transition-state theory on HSE06-D3(BJ)//r2SCAN+rVV10 gives SiH4 adsorbed on clean Si(100)-p(2×2) with buckled dimers (1.18 nm² of surface per supercell) (remark: not checked against measurements) an Arrhenius activation energy for molecular desorption (250 °C) of 0.47 eV, a log10[k_des,mol (s⁻¹)] at 150 °C of 9.1, a log10[k_des,mol (s⁻¹)] at 250 °C of 10.2, a log10[k_des,mol (s⁻¹)] at 350 °C of 10.9 and a log10[k_des,mol (s⁻¹)] at 450 °C of 11.4.

r2SCAN+rVV10//rev-vdW-DF2 predicts that the elementary step RuF₅* + AlCl₂* → RuF₄* + AlCl₂F* on Al-terminated RuAl(100) (remark: this method puts whole depositions too far uphill) has a ΔEr (each adsorbed species calculated separately) of -2.85 eV.

ωB97X-D3(BJ) gives the reactant complex of the gas-phase reaction Hf(CH3O)3Cp + Si(OH)2(OSiH3)2 → Hf(OSi(OH)(OSiH3)2)(CH3O)3 + CpH (singlet; second reactant: a molecular model of a geminal silanol; surface modeled: silica) a d(H–C) for the bond formed by the reaction of 3.38 angstrom and a H-C Mayer bond order (bond formed by the reaction) of 0.00.

harmonic transition-state theory on rev-vdW-DF2 gives the reaction Ti(N(CH3)2)2* → Ti(CH3NCH2)(N(CH3)2)* + H* on N/Ti-terminated TiN(100) (remark: this method missed its lab check on barriers; the barrier may be too low, as DFT didn't follow the whole path) a log10 k_fwd (s⁻¹) at 200 °C of 7.5, a log10 k_fwd (s⁻¹) at 300 °C of 8.5, a log10 k_fwd (s⁻¹) at 400 °C of 9.2 and a log10 of the reverse rate coefficient in s⁻¹ per surface site at 300 °C, for unit coverages of the reacting species of 13.1.

rev-vdW-DF2 gives substitutional In at a site 4.4 Å below the Ir(111) surface an In height above the topmost atoms of the clean surface of -4.38 angstrom, an off-site relaxation distance of indium of 0.02 angstrom, a d_min(In–Ir) of 2.77 angstrom, an atoms-in-molecules (AIM) charge of indium of 0.88 e and a maximum host-atom displacement Δr_max of 0.10 angstrom.

rev-vdW-DF2//r2SCAN+rVV10 predicts that the etch step CH3Cl(g) → CH3 (on 3 Mo) + Cl (on 3 Mo) (CH3Cl breaking its C-Cl bond) on clean Mo(110) (periodic surface cell, 1.12 nm² in area) (remark: not checked against measurements; its electronic state is in doubt) has a barrier height measured from the adsorbed state of 0.19 eV, a TS energy relative to separated reactants of -0.52 eV and an activation energy of the reverse reaction of 2.74 eV.

r2SCAN+rVV10//rev-vdW-DF2 predicts that SiHN(CH₃)₂* -> SiN(CH₃)₂* + H* on δ-Ni₂Si(100) with Ni termination, in the b < a < c setting (remark: the same calculation in rev-vdW-DF2 missed its lab check) has a forward barrier Ea,fwd, referenced to the adsorbed reactant of 0.32 eV.

HSE06-D3(BJ)//r2SCAN+rVV10 with a CCSD(T) cluster correction gives the etch step (*O)3SiF + HBr(g) → (*O)2SiBrF + *OH (HBr breaking the Si-O back bond) on α-cristobalite SiO2(101) with 4.9 single silanols per nm² (1.63 nm² cell) (remark: not checked against measurements) a ΔE_ads prior to reaction (< 0 when bound) of -0.35 eV and a product energy relative to the separated reactants of 1.01 eV.

r2SCAN on HSE06 geometries gives the V_{In} defect in bixbyite diindium trioxide (charge +2, spin 3/2, on the In site with 6 O at a mean 2.19 Å, about C2 symmetry, nucleus: In with 6 O at 2.13 to 2.23 Å, 2.18 Å from the atom with the most spin, mean of 2 alike) (remark: a lower, rearranged state exists; the state is in doubt; the ground state is unsure) a quadrupolar coupling constant CQ of ¹¹⁵In of 147 MHz and a Voronoi atomic spin population ρ of -0.007 electrons.

a collision-limit estimate on ωB97M(2)//PBE0-D3(BJ) gives the gas-phase reaction In(OiPr) → In + OiPr (remark: not checked against measurements; spin-orbit coupling is treated only roughly) a log10(k∞,max/s⁻¹) at 200 °C of -22.2, a log10(k∞,max/s⁻¹) at 300 °C of -15.5 and a log10(k∞,max/s⁻¹) at 400 °C of -10.8.

scalar-relativistic r2SCAN gives the Al + Sr system (two neutral atoms in free space) (for the lowest-energy unrestricted determinant found) an expectation value of the S² operator with the atoms 1.8 Å apart of 0.78, an expectation value of the S² operator with the atoms 2 Å apart of 3.76, an expectation value of the S² operator with the atoms 2.2 Å apart of 3.76, an expectation value of the S² operator with the atoms 2.4 Å apart of 3.75, an expectation value of the S² operator with the atoms 2.6 Å apart of 3.76 and an expectation value of the S² operator with the atoms 2.8 Å apart of 3.76.

transition-state theory on optB88-vdW//r2SCAN+rVV10 gives the reaction Ru(tmm)(CO)3 → Ru(tmm)(CO)2* + CO* (Ru(tmm)(CO)3 = tricarbonyl(trimethylenemethane)ruthenium) at a full inhibitor layer of N,N-dimethylaniline (bound by PhNMe2 → C8H10N* + ½ H2; 1.9 per nm²) on clean Ru(0001) (10 Pa gas pressure, 1.57 nm² cell) (remark: not checked against measurements; from a constrained structure, not a true saddle; the inhibitors move aside, over an unknown barrier; the top may be a constrained point on the way into the layer; with estimated vibrations) a log10 of net reaction events per site per second at 150 °C, disregarding competing reactions of -10.3, a log10 of net reaction events per site per second at 250 °C, disregarding competing reactions of -8.6 and a log10 of net reaction events per site per second at 350 °C, disregarding competing reactions of -7.4.

rev-vdW-DF2 predicts that the band of the C-C stretch of CH bonded to two C and Hf (mixed with the bend of CH bonded to two C and Hf; the highest in wavenumber of 3 such; one mode per cell) at the reacting site after the step N-H* + Hf(MeCp)2Me(OMe) → N-Hf(MeCp)2(OMe)* + CH4 on (0001) surface of β-Si₃N₄ bearing 6.0 NH₂ and 6.0 NH per square nanometer (computational cell 1.5 nm² in area) (remark: such values missed their lab check in r2SCAN+rVV10; the product may have lower forms) has an ω_harm of 1489 cm^-1.

r2SCAN+rVV10 gives a surface Hf atom (bonded to 7 O; 2.5 Å below the adsorbate-free surface's top heavy atom) beside intact adsorbed ZrCp(NMe2)3 on a-HfO₂ (6.7 OH/nm²) (θ = 0.84 nm⁻²) (remark: one small patch, and a learned potential made the glass; a bond of the surface opens) a d_min(Hf–O) of 1.99 angstrom and a largest bonded Hf–O distance of 2.57 angstrom.

CCSD(T)//PBE0-D3(BJ) gives the gas-phase reaction Ca(OMe)2 → CaH(OMe) + HCHO (remark: not checked against measurements) a ΔH_rxn at 298 K of 246.1 kJ/mol.

r2SCAN with semicore states predicts that an O atom (bonded to 3 Ga at 1.83 to 1.96 Å) in amorphous In-Ga-Zn oxide (In:Ga:Zn = 1:3:2) (defect-free, quenched sample 1) (remark: such values missed their lab check; a learned potential made the glass) has a NQCC C_Q for ¹⁷O of 4.42 MHz.